DFT results

bare Mo(110), ordered monolayer of the thiol C12H10S (R-SH → RS* + ½ H2, R = biphenyl-4-yl) | rev-vdW-DF2 (remark: not checked against measurements; a small difference, which magnifies errors) | reaction energy per additional molecule as coverage goes from 3.58 to 4.09 nm⁻² (negative if favourable): -2.3 eV | reaction energy per additional molecule as coverage goes from 4.09 to 4.77 nm⁻² (negative if favourable): -3.7 eV
formation of Al(N(CH3)2)* and F* from Al(N(CH3)2)F* on the Al-terminated (100) facet of RuAl | optB88-vdW//rev-vdW-DF2 (remark: the same calculation in rev-vdW-DF2 missed its lab check) | forward activation barrier from the adsorbed reactant: 0.77 eV
HfSiO4 in non-crystalline form, reaction Hf-O + NH3 → Hf-NH2 + H-O of one molecule with one Hf-O bond, one typical bond, r = 2.16 Å, θ(Hf–O–Hf) = 90°/147° to it, nearest neighbors of attacked Hf: 7 O, of leaving O: 3 Hf | rev-vdW-DF2 on r2SCAN+rVV10 geometries (remark: the same calculation in r2SCAN+rVV10 missed its lab check on reaction energies; a learned potential made the glass; other bonds change too; the search is unsure in glasses with a metal; the attacked bond doesn't fully break) | reaction energy relative to the gas-phase molecule and the pristine glass (negative = exothermic): 0.76 eV
Pca2_1 ZrO2 (101) slab in vacuum (8 cation layers), polar c axis, 1×2 supercell, 3 OH⁻ adsorbed on the positive surface and as many H⁺ on the negative surface per 74 Å² cell | r2SCAN on r2SCAN+rVV10 geometries (remark: not checked against measurements; includes the effect of the field from its faces' net charge) | surface excess energy per unit area relative to the parent crystal and gaseous H2O at 0 K, averaged over both sides: 1.075 J/m2 | total energy referenced to the bulk monoclinic (P21/c) crystal and isolated H2O molecules at T = 0 K: 360.9 meV per cation | E(products) − E(reactants) per pair of charges put on the faces when the bare slab takes up H2O: -2.550 eV
gas-phase dissociative ionization e⁻ + ScCl2(NHMe) → ScCl(NHMe) + Cl⁺ + 2 e⁻ | ωB97M-V//ωB97X-D3(BJ) (remark: not checked against measurements) | 0 K thermochemical limit for the reaction: 18.37 eV
the reaction MoCl2* → MoCl* + Cl* on Mo/N-terminated β-Mo2N(001) | rev-vdW-DF2 | Mo–Cl distance in the transition state, breaking bond: 3.13 Å | transition-state imaginary-mode wavenumber with immobile slab atoms, sign dropped: 97 1/cm | net Bader charge on the adsorbate in the activated complex: -0.79 e | ZPE difference between transition state and initial state: -0.02 eV
HfO2/SiO2/Si0.5Ge0.5(001) (channel strained to Si), Si atom (bonded to 1 H at 1.48 Å, 1 O at 1.66 Å, 1 Si at 2.32 Å and 1 Ge at 2.34 Å; 0.7 Å into the Si0.5Ge0.5 from the Si0.5Ge0.5/SiO2 interface at the channel's upper face) in a stack | PBEsol ΔSCF on HSE06 geometries (remark: atoms' shifts narrowly missed their lab check; one small model of the interface; the alloy is an ordered stand-in; the frozen core made Si's shifts 12% too large in test molecules) | Si 2p core-level shift with respect to the mean binding energy in the Si0.5Ge0.5 interior: 0.84 eV | Si 2p XPS shift (initial-state part, referenced to the average peak position inside the Si0.5Ge0.5): 0.19 eV | final-state contribution to the Si 2p core-level shift relative to the mean line inside the Si0.5Ge0.5: 0.65 eV
reaction ScCl* → Sc* + Cl* on Al/Sc-terminated Al3Sc(111) precovered with 12.1 N per nm², lateral cell area: 1.16 nm² | optB88-vdW//rev-vdW-DF2 (remark: the same calculation in rev-vdW-DF2 missed its lab check on clean surfaces' barriers; the surface itself rearranges; the layer has a lower arrangement that the search missed; the barrier may be too high, as the path starts above the reactants' lowest state; the layer rearranges into a higher form than its reference, and a lower one may exist; may include a further rebuilding of the surface) | forward activation barrier from the adsorbed reactant: 1.38 eV
Ru(0001), with a quarter layer of O in hcp hollows (2×2), F atom (bonded to Ta; one of 4 alike) of intact adsorbed TaF5, coverage 0.99 per nm² | RPBE ΔSCF on r2SCAN+rVV10 geometries (remark: its lab check passed, but had no case like this) | Fermi-referenced F 1s XPS binding energy calibrated to a single measured peak: 684.48 eV
lanthanum substituted for hafnium at the head-to-tail 90° domain wall on the (011) plane of Hf0.5Zr0.5O2 (space group Pca2_1), a twin that exchanges b and c, by the operation (a,c,b), cations ordered in planes that alternate along a, charge -1, defect at (0, 0, 0) of the non-polar parent's cell, one defect per 75 Å² of wall, wall moving with oxygen staying in its cation tetrahedron | r2SCAN on r2SCAN+rVV10 geometries (remark: not checked against measurements; the periodic cell distorts the wall's potential step; the wall slides freely from some places; uncorrected for its images' field, which can attract the wall) | highest overall energy barrier for domain-wall motion past the defect in the easier direction: 0.266 eV | overall migration barrier of the domain wall past the defect in the harder direction: 0.435 eV
low-density amorphous structure of InGaZnO4 at 5.24 grams per cubic centimetre, O atom (bonded to 2 In, 1 Ga and 1 Zn; 2.93 Å from the defect) at an O vacancy holding two H (charge +2; as one H on metal and a hydroxyl; the missing O was bonded to 2 Ga and 1 Zn; nearest metals Ga at 1.9 Å, Ga at 1.9 Å, Zn at 2.6 Å, In at 3.6 Å and Ga at 3.8 Å) | LAK on r2SCAN geometries (remark: such values missed their lab check; a learned potential made the glass) | ¹⁷O QCC (C_Q): 2.76 MHz
amorphous SiO2 bearing 4.1 OH groups per square nanometer, C atom (in a molecule with no bond to the surface; bonded to O and Ru; one of 2 alike) of intact adsorbed RuCpEt(CO)2, surface concentration Γ = 0.69 nm⁻² | r2SCAN ΔSCF on r2SCAN+rVV10 geometries (remark: not checked against measurements; one small patch, and a learned potential made the glass; the surface is metastable, as it has a lower form) | core-level C 1s binding-energy shift (relative to C bonded to O and Ru in gaseous RuCpEt(CO)2): -0.48 eV | initial-state part of the C 1s shift (relative to C bonded to O and Ru in gaseous RuCpEt(CO)2): 0.28 eV | final-state (screening) part of the C 1s shift (relative to C bonded to O and Ru in gaseous RuCpEt(CO)2): -0.76 eV